DFT results

SiN(ads) on CoSi2(111) with Si termination by rev-vdW-DF2 => smallest bond length between N of the adsorbate and Si of the surface 1.69 Å, smallest bond length between N of the adsorbate and Co of the surface 2.08 Å, smallest bond length between Si of the adsorbate and Co of the surface 2.44 Å, nearest-neighbor distance from adsorbate Si to surface Si 2.62 Å, N–Si bond distance in the adsorbate 1.68 Å
CH3N(CH3)CH2CHN(CH3)CH3 on (010)-oriented NiSi with a mixed Ni/Si terminating layer (crystal axes chosen so that b < a < c) by rev-vdW-DF2 => smallest bond length between N of the adsorbate and Si of the surface 2.12 Å, smallest bond length between C of the adsorbate and Si of the surface 1.99 Å, length of the longest C-N bond within the adsorbed species 1.54 Å, carbon–carbon bond length in the adsorbate 1.53 Å